First-principles data

initially bare Au(100), after adsorbing 8.9 S per nm², 1.34 nm² cell / r2SCAN+rVV10 (remark: a rebuilt layer, which a real surface needn't reach; from a provisional projection) / mean Au–Au back-bond ICOHP before modification (intact bonds, lifted surface Au bonded to 2 added S): -0.83 eV / mean ICOHP of the surviving back bonds to gold after modification, for a lifted surface gold atom bonded to 2 of the added sulfur atoms: -0.56 eV